## amorphous In-Ga-Zn oxide (In:Ga:Zn = 1:1:4), metal atom (of those within 4 Å) whose 1s level changes most at interstitial H (charge +1)
LAK on r²SCAN geometries results
remark: such values missed their lab check, which had only other elements; a learned potential made the glass; most sites include a lasting rearrangement of the glass
average magnitude of C_Q = e²qQ/h for ¹¹⁵In over 5 sites where the species is In: 271 MHz
smallest ¹¹⁵In NMR quadrupolar coupling magnitude C_Q among 5 sites where the atom in question is indium: 216 MHz
¹¹⁵In quadrupole coupling e²qQ/h (C_Q), largest magnitude among 5 sites occupied by In: 358 MHz
variability (1 SD) in the magnitude of the ¹¹⁵In QCC (C_Q) across 5 In-occupied sites: 56 MHz

## amorphous InGaZnO4 of low density (5.24 g/cm³), metal atom (of those within 4 Å) whose 1s level changes most at interstitial H (charge +1)
r²SCAN results
remark: such values missed their lab check, which had only other elements; a learned potential made the glass; most sites include a lasting rearrangement of the glass
average magnitude of C_Q = e²qQ/h for ¹¹⁵In over 7 sites where the species is In: 246 MHz
smallest ¹¹⁵In NMR quadrupolar coupling magnitude C_Q among 7 sites where the atom in question is indium: 147 MHz
¹¹⁵In quadrupole coupling e²qQ/h (C_Q), largest magnitude among 7 sites occupied by In: 358 MHz
variability (1 SD) in the magnitude of the ¹¹⁵In QCC (C_Q) across 7 In-occupied sites: 61 MHz

## non-crystalline In–Ga–Zn oxide with [In]:[Ga]:[Zn] = 2:1:1, nearest metal to an H on metal at an O vacancy holding one H (charge +1)
HSE06 on r²SCAN geometries results
remark: such values missed their lab check, which had only other elements; a learned potential made the glass; some sites include a lasting rearrangement of the glass
average magnitude of C_Q = e²qQ/h for ¹¹⁵In over 9 sites where the species is In: 259 MHz
smallest ¹¹⁵In NMR quadrupolar coupling magnitude C_Q among 9 sites where the atom in question is indium: 117 MHz
¹¹⁵In quadrupole coupling e²qQ/h (C_Q), largest magnitude among 9 sites occupied by In: 425 MHz
variability (1 SD) in the magnitude of the ¹¹⁵In QCC (C_Q) across 9 In-occupied sites: 118 MHz
site-averaged ¹¹⁵In quadrupolar coupling magnitude abs(C_Q) over 6 sites bonded to 4 O and 1 H: 293 MHz
site-averaged ¹¹⁵In quadrupolar coupling magnitude abs(C_Q) over 3 sites bonded to 5 O and 1 H: 190 MHz

## am-In<sub>2</sub>O<sub>3</sub>, metal with a share of the trapped electrons at an O vacancy (charge 0)
HSE06 on r²SCAN geometries results
remark: such values missed their lab check, which had only other elements; a learned potential made the glass; most sites may ionize in a larger cell; some sites aren't minima in HSE06; some sites include a lasting rearrangement of the glass
mean magnitude of the ¹¹⁵In quadrupolar coupling constant C_Q over the 11 sites coordinated by 5 O: 178 MHz